Calculated properties

| Formula | Space group | Method | E$_{form}$ [eV atom⁻¹] |
|---|---|---|---|
| Li2ZnSnS4 | P-42c | r²SCAN | -1.07 |